Task: estimate the PBEsol result for Cd5S4Se (R3m).
Answer: formation energy per atom -0.6 eV/atom

Q: What does PET-MAD-S 1.6 (machine-learned potential) give for AgCu$_3$ (I4/mmm)?
A: The minimum optical phonon frequency ω$_{min}$ at the Γ point (imaginary modes negative) is 118.8 cm^-1.